ωB97M-V//ωB97X-D3(BJ) predicts that electron-impact ion-pair formation from gas-phase SiHClBr giving SiClBr⁺ and H⁻ (remark: not checked against measurements) has a thermochemical threshold at 0 K of 10.54 eV.
PBEsol predicts that Pt on Co's site in hcp Co (P63/mmc) (remark: the same calculation in RPBE missed its lab check) has a relaxation volume ΔV_rel of 5.8 Å³, a strain derivative of the formation energy under tensile biaxial strain in the (001) plane of -135 meV/% and a slope of defect formation energy vs. axial tensile strain, uniaxial stress in the [100] direction of -40 meV/%.